PBEsol run on InGa2SbBi2 in No. 156, +1.5% biaxial strain in the (0001) plane finished: electronic density of states near the Fermi level (within about 0.2 eV) = 0.079 states/eV per atom, energy relative to the unstrained structure = 3.834 meV per atom, mean in-plane stress (negative in compression) = 1.248 GPa
r2SCAN run on Nb2VGeSi5 in No. 107, at 9 GPa finished: electronic density of states near the Fermi level (within about 0.2 eV) = 0.311 states/eV per atom
rSCAN run on LaRuBi2O6 in No. 146 finished: electronic density of states near the Fermi level (within about 0.2 eV) = 0.371 states/eV per atom, near-E_F spin polarization = -99.92 %, maximum spin magnetic moment on a single atom = 0.791 Bohr magnetons
rev-vdW-DF2 run on ReMoS4 in No. 187 finished: electronic density of states near the Fermi level (within about 0.2 eV) = 0.566 states/eV per atom, near-E_F spin polarization = 11.66 %, maximum spin magnetic moment on a single atom = 0.327 Bohr magnetons
r2SCAN run on WSiC2 in I-42d, +2% biaxial strain in the (001) plane, other dimensions held finished: electronic density of states near the Fermi level (within about 0.2 eV) = 0.668 states/eV per atom
LAK run on MgSc2V2Cd in Cmmm, +2.4% biaxial strain in the (001) plane (remark: doubtful) finished: electronic density of states near the Fermi level (within about 0.2 eV) = 0.447 states/eV per atom
RPBE run on Sn3Bi2 in P-3m1, on the lattice of Pb3Bi2 (remark: doubtful) finished: electronic density of states near the Fermi level (within about 0.2 eV) = 0.448 states/eV per atom
LDA run on Ge3C in P2/m, +2.4% biaxial strain in the (001) plane, other dimensions held finished: electronic density of states near the Fermi level (within about 0.2 eV) = 0.145 states/eV per atom
LDA run on PdTaNbSe6 in Cm, -1.5% biaxial strain in the (001) plane finished: electronic density of states near the Fermi level (within about 0.2 eV) = 0.186 states/eV per atom
PBE run on MnW in No. 166 (remark: not the ground state) finished: electronic density of states near the Fermi level (within about 0.2 eV) = 1.206 states/eV per atom, average Fermi velocity = 3.829 10⁵ m/s, near-E_F spin polarization = 12.11 %, maximum spin magnetic moment on a single atom = 1.239 Bohr magnetons
rev-vdW-DF2 run on beta-tin in No. 141 finished: electronic density of states near the Fermi level (within about 0.2 eV) = 0.526 states/eV per atom, average Fermi velocity = 11.97 10⁵ m/s
PBE run on Fe2SiP in No. 26, spins alternating (001) planes finished: electronic density of states near the Fermi level (within about 0.2 eV) = 0.766 states/eV per atom, maximum spin magnetic moment on a single atom = 0.818 Bohr magnetons, ΔE relative to the FM-initialized calculation = 8.08 meV per Fe atom
LDA run on Ni2CoSi6 in No. 71, at 10 GPa finished: electronic density of states near the Fermi level (within about 0.2 eV) = 0.128 states/eV per atom
r2SCAN run on ReZnS4 in No. 10 finished: electronic density of states near the Fermi level (within about 0.2 eV) = 0.440 states/eV per atom
PBE run on PdTa2S6, free-standing 2D crystal finished: electronic density of states near the Fermi level (within about 0.2 eV) = 0.155 states/eV per atom
r2SCAN run on ZnCa2Ge3H2 in No. 6 finished: electronic density of states near the Fermi level (within about 0.2 eV) = 0.014 states/eV per atom
PBE run on Al2NiRu in No. 123, +1% biaxial strain in the (110) plane finished: electronic density of states near the Fermi level (within about 0.2 eV) = 0.356 states/eV per atom, average Fermi velocity = 5.243 10⁵ m/s
PBEsol run on ReTeSe, sheet finished: electronic density of states near the Fermi level (within about 0.2 eV) = 0.634 states/eV per atom, in-plane ⟨Y_2D⟩ = 117.3 N/m
optB88-vdW run on NbTa2N3 in No. 174 (remark: doubtful) finished: electronic density of states near the Fermi level (within about 0.2 eV) = 0.109 states/eV per atom
PBE run on WS2 in P42/mnm finished: electronic density of states near the Fermi level (within about 0.2 eV) = 0.522 states/eV per atom
r2SCAN+D3(BJ) run on GaBNSb in P-6m2, at 1 GPa (remark: doubtful) finished: electronic density of states near the Fermi level (within about 0.2 eV) = 0.040 states/eV per atom
PBEsol run on hcp copper finished: electronic density of states near the Fermi level (within about 0.2 eV) = 0.324 states/eV per atom, average Fermi velocity = 9.692 10⁵ m/s
PBE run on L12 Cu3Au, +2.25% shear strain between [110] and [001] finished: electronic density of states near the Fermi level (within about 0.2 eV) = 0.281 states/eV per atom, average Fermi velocity = 8.429 10⁵ m/s, energy relative to the unstrained structure = 1.547 meV per atom, τ = 1.728 GPa
LDA run on AgCu3Ni2Sn2 in Amm2, at 12 GPa finished: electronic density of states near the Fermi level (within about 0.2 eV) = 0.390 states/eV per atom
PBEsol run on α-MnTe in P63/mmc, -3% biaxial strain in the (0001) plane (remark: doubtful) finished: electronic density of states near the Fermi level (within about 0.2 eV) = 0.205 states/eV per atom
rSCAN run on AlGaCoPd in No. 99 finished: electronic density of states near the Fermi level (within about 0.2 eV) = 0.311 states/eV per atom, average Fermi velocity = 6.818 10⁵ m/s, near-E_F spin polarization = 8.55 %, maximum spin magnetic moment on a single atom = 0.946 Bohr magnetons
PW91 run on Zn3As2 in Pn-3m, at 4 GPa (remark: doubtful) finished: electronic density of states near the Fermi level (within about 0.2 eV) = 0.140 states/eV per atom
PBE run on NiFeB in No. 46, +3.6% biaxial strain in the (001) plane, other dimensions held finished: electronic density of states near the Fermi level (within about 0.2 eV) = 0.710 states/eV per atom, near-E_F spin polarization = -54.76 %, maximum spin magnetic moment on a single atom = 2.280 Bohr magnetons, energy relative to the unstrained structure = 33.65 meV per atom, mean in-plane stress (negative in compression) = 15.55 GPa
PBE run on SbAlPAs in No. 156 finished: electronic density of states near the Fermi level (within about 0.2 eV) = 0.181 states/eV per atom, average Fermi velocity = 4.261 10⁵ m/s
PBE run on α-MnS in Fm-3m, -1.2% biaxial strain in the (001) plane (remark: not the ground state) finished: electronic density of states near the Fermi level (within about 0.2 eV) = 0.520 states/eV per atom, average Fermi velocity = 5.541 10⁵ m/s, near-E_F spin polarization = -5.67 %, maximum spin magnetic moment on a single atom = 3.979 Bohr magnetons, energy relative to the unstrained structure = 1.651 meV per atom, mean in-plane stress (negative in compression) = -1.677 GPa [measured: unstrained MnS (α, Fm-3m): ordered moment = 5 μB (for Mn, low temperature, neutron diffraction)]
rev-vdW-DF2 run on NbTiCN in No. 123 finished: electronic density of states near the Fermi level (within about 0.2 eV) = 0.377 states/eV per atom, average Fermi velocity = 7.318 10⁵ m/s
PBE run on BiTaSc2N4 in No. 187 finished: electronic density of states near the Fermi level (within about 0.2 eV) = 0.277 states/eV per atom